Simulation summary

HSE06 predicts that cubic TlMg₂Li (space group No. 225) (r2SCAN structure) (remark: the lattice has imaginary phonons at 295 K in one or more functionals) has a Sharvin conductance per unit area through the (001) plane of 0.319 ×10¹⁵ S/m², a Sharvin conductance per unit area through the (110) plane of 0.318 ×10¹⁵ S/m² and a Sharvin conductance per unit area through the (111) plane of 0.315 ×10¹⁵ S/m².
rev-vdW-DF2 predicts that CH4 adsorbed on Si-terminated tetragonal MoSi2(112) precovered with 14.5 O per nm² (1.24 nm² cell) (remark: the surface itself rearranges; the layer has a lower arrangement that the search missed; may include a further rebuilding of the surface) has a q_Bader(ads) of 0.01 e, an adsorption-induced work function change of -0.09 eV and a top harmonic vibrational frequency of the adsorbed species of 3059 1/cm.
ωB97M-V/C-PCM//B3LYP-D4 with no outer waters and a literature proton hydration energy gives the aqueous protolytic equilibrium [Zn(C₆H₅N₃)(H₂O)₅]²⁺ ⇄ [Zn(C₆H₄N₃)(H₂O)₅]⁺ + H⁺ (ligand, in any protonation state: benzotriazole) (remark: the same calculation in ωB97M-V/SMD missed its lab check) an acid dissociation exponent at 25 °C of 1.6.
PBEsol on HSE06 geometries predicts that the mean line of the regular Si atoms inside the amorphous SiO2 in a stack of SiO₂-covered Si(110) (remark: one small model of the interface; the frozen core made Si's shifts 12% too large in test molecules) has a standard deviation of per-atom Si 2p shifts in the initial-state approximation of 0.13 eV.
a collision-limit estimate on r2SCAN-D4//PBE0-D3(BJ) predicts that the gas-phase reaction SiMe3(hmds) → SiMe3 + hmds (hmds: bis(trimethylsilyl)amido) (remark: not checked against measurements) has a maximum possible log10 k∞ at 200 °C, k∞ in s⁻¹ of -24.0, a maximum possible log10 k∞ at 300 °C, k∞ in s⁻¹ of -16.0 and a maximum possible log10 k∞ at 400 °C, k∞ in s⁻¹ of -10.4.
LAK on r2SCAN geometries predicts that a Zn atom (neighbours O at 1.93, 1.96 and 1.97 Å; nearest metal In at 3.07 Å; 1.89 Å from the defect) at an O vacancy (charge +1; the missing O was bonded to 2 In and 3 Zn; nearest metals Zn at 1.9 Å, In at 2.2 Å, Zn at 2.4 Å, Zn at 2.6 Å and In at 2.6 Å) in amorphous In-Zn-O with In:Zn = 1:1 (remark: not checked against measurements; a learned potential made the glass; it may ionize in a larger cell; the isotropic part lacks core polarization; this form is never the stable one in HSE06) has a ⁶⁷Zn Fermi contact coupling constant of 129 MHz, a ⁶⁷Zn hyperfine coupling A_xx (smallest-magnitude principal value) of 118 MHz, a ⁶⁷Zn HFC tensor principal value of intermediate magnitude of 122 MHz and a principal ⁶⁷Zn hyperfine coupling constant of largest magnitude of 146 MHz.
PBEsol ΔSCF on r2SCAN+rVV10 geometries gives a C atom (bonded to H, 2 C and Ru; C-C 1.43 Å, C-Ru 2.19 Å; one of 2 alike) of gaseous (2,4-dimethylpentadienyl)(ethylcyclopentadienyl)ruthenium (Ru(EtCp)(dmpd)) (isolated molecule) (remark: its lab check passed, but lacked some of these elements) a C 1s core ionization energy (vacuum-level reference, calibrated using one measured peak) of 289.98 eV and a C 1s binding energy shift relative to C bonded to 4 H in gas-phase CH₄ of -0.86 eV.
PBE0-D3(BJ) on r2SCAN+rVV10 geometries gives one Kr atom in AlN glass (at one cell's lowest site, centred 1.98 Å from the nearest atom of the undisturbed glass, closest contact Kr to N 2.63 Å) (remark: not checked against measurements; a learned potential made the glass; bonds of the glass change) a ΔE_sol (free gas → dissolved state, negative if exothermic) of 2.83 eV.